Calculated properties

HSE06 hybrid DFT run on triclinic cupric tungstate, Ta at the W position, 1 in 4 (remark: not the ground state; doubtful: it includes the strain energy of another functional's geometry) finished: ΔE_sub = -0.35 eV
PET-OMat-S (machine-learned potential) run on Sb2 Sn1 Te4 (R-3m, no. 166), Ga at the Sn position, 1 in 4 (remark: doubtful: it includes the strain energy of another functional's geometry) finished: ΔE_sub = 0.23 eV
r2SCAN meta-GGA run on Ba1 Pt1 Zn3 (I4mm, no. 107), In at the Zn position (5-fold site), 1 in 15 finished: ΔE_sub = -0.22 eV
r2SCAN meta-GGA run on B1 Ga2 Ru2 Y1 (P4/mmm, no. 123), Co at the Ru position, 1 in 8 finished: ΔE_sub = 0.68 eV
DFT (PBEsol) run on Mn1 Rb2 Se2 (Ibam, no. 72), K at the Rb position, 1 in 12 (remark: not the ground state) finished: ΔE_sub = 0.02 eV
r²SCAN+SOC run on Al4 Au1 Ca1 Ge2 (R-3m, no. 166), Pb at the Al position (next to 1 Au and 3 Ge), 1 in 16 finished: ΔE_sub = 1.40 eV
r²SCAN+D3(BJ) run on greenockite (cadmium monosulfide), Ir at the Cd position, 1 in 18 finished: ΔE_sub = 3.53 eV
r2SCAN meta-GGA run on Bi1 K4 O12 Ta3 (Im-3m, no. 229), Nb at the Ta position, 1 in 6 (remark: doubtful) finished: ΔE_sub = 0.76 eV